Computed values

With r2SCAN, we obtain for PtCuBe (Cmcm) a volume per atom of 11.6 A^3/atom. Calculations on SrIn₂Cl₄ (I4̄2d) with r2SCAN+rVV10 yield a volume per atom of 27.7 A^3/atom. Calculations on Re₃Ru (Imm2) with r2SCAN yield a volume per atom of 14.4 A^3/atom. Calculations on jadeite-type NaAlGe₂O₆ (C2/c) with r2SCAN yield a volume per atom of 11.1 A^3/atom. Calculations on TlPbTe₂F₂ (P2₁/m) with r2SCAN+rVV10 yield a volume per atom of 27.1 A^3/atom. With r2SCAN, we obtain for SrMg2Pt (Cmcm) a volume per atom of 24.9 A^3/atom. With r2SCAN, we obtain for YAgSn (P6₃mc) a volume per atom of 23.8 A^3/atom. Calculations on RuP₈ (C2/m) with r2SCAN yield a volume per atom of 16.8 A^3/atom. With PBEsol, we obtain for NbP₃ (Pnma) a volume per atom of 17.1 A^3/atom. Calculations on YTe₂ (P4/nmm) with PBEsol yield a volume per atom of 28.0 A^3/atom. With r2SCAN, we obtain for NbGeSb (P4/nmm) a volume per atom of 19.1 A^3/atom. Calculations on ordered Cs₀.₅K₀.₅VS₃ (P1) with r2SCAN yield a volume per atom of 26.6 A^3/atom.